According to r2SCAN, Hf4MnIr3 [I4/mmm] has a states at Fermi level with spin-orbit coupling of 0.48 per eV per atom and a cohesive energy with spin-orbit coupling of 6.60 eV/atom. At the r2SCAN level, AuPd₂V [Pmmm, No. 47] shows a states at Fermi level with spin-orbit coupling of 0.54 per eV per atom.